| crystal | space group | case | method | calculated minimum vertical band gap [eV] | experiment |
|---|---|---|---|---|---|
| CuPt-ordered AsIn2P | R3m, No. 160 | - | B3LYP | 1.046 | - |
| Bi2O6SnZn | R3, No. 146 | uniaxial strain ε = +1.5% along [11-20] | LDA | 3.119 | - |
| AsBe2K2P | P-6m2, No. 187 | - | HSE06@PBE | 1.781 | - |
| HO2Y | Pmn2_1, No. 31 | - | PBE | 4.977 | - |
| ScTaO4 (scandium orthotantalate) | I-4m2, No. 119 | +3% strain along the [100] axis, no transverse cell relaxation | r2SCAN | 3.391 | - |
| Ge2Si | Imma, No. 74 | applied [001]–[100] shear of +1.5% | r2SCAN | 0.583 | - |
| cubic strontium titanium oxide | - | using the BaTiO3 cell parameters | PBE | 2.068 | unstrained SrTiO3 (cubic perovskite, Pm-3m): smallest direct gap = 3.75 eV (Γ-Γ) |
| Hf3O8Zr | Amm2, No. 38 | -2.4% strain along the [010] axis, no transverse cell relaxation | PBEsol | 4.452 | - |